| Crystal | Space group | Functional | Remark | Enthalpy of mixing ΔH_mix from the I-42d end members MgZnSe2 and MgZnS2 [meV atom⁻¹] |
|---|---|---|---|---|
| Mg1 S1 Se1 Zn1 | Cc | r²SCAN+D3(BJ)-ATM | doubtful: it includes the strain energy of another functional's geometry | 4.173 |